Crystal; Symmetry; Functional; Shortest distance from V to another atom [Å]
VPO₅; C2/m; PBEsol; 1.567
LiV₂O₄; P2/m; PBE; 1.959